* Hf₃ScN₂ [P-3m1, No. 164], Oᵢ⁰ center, calculated in a cell of 36 atoms: SG4 density of states N(E) averaged over approximately E_F ± 0.4 eV 0.636 states/eV per atom
* Sc10As3Se3 [P31m]: HSE03 density of states N(E) averaged over approximately E_F ± 0.4 eV 0.575 states/eV per atom
* Hf2Cu3Ga [Fmmm], neutral Hf vacancy (next to 8 Cu, 4 Ga and 2 Hf), 36-atom cell: r2SCAN meta-GGA density of states N(E) averaged over approximately E_F ± 0.4 eV 0.622 states/eV per atom
* Fe4Ir3Ni [C2/m], Co substituting for Fe, 1 in 16: HSE06 hybrid DFT (remark: not the ground state) density of states N(E) averaged over approximately E_F ± 0.4 eV 0.427 states/eV per atom, spin polarization near the Fermi level -32.50 %, total spin moment m_s of the cell 61.53 μ_B, maximum local spin moment 3.412 μ_B